Computed values

PET-OMAD-S (machine-learned potential) predicts that CuPtPS2 (Cmc21) has a B0 of 127 GPa.
HSE06 predicts that Mg4AuTl (I422) has a B0 of 47 GPa.
PET-OMAD-S (machine-learned potential) predicts that Li2RbAsBr6 (R-3) has a B0 of 13 GPa.
r2SCAN predicts that AlGaInSb3 (Cm) has a B0 of 51 GPa.
PET-OMAD-S (machine-learned potential) predicts that NbZr3Hf2N6 (P-6m2) has a B0 of 245 GPa.
PBEsol gives Al3PdCo2 (P4/mmm) a B0 of 185 GPa.
PBEsol gives YAcNa2TeS3 (Pm) a B0 of 37 GPa.
PET-OMat-S (machine-learned potential) gives Rh3Zr2Si (R-3m) a B0 of 178 GPa.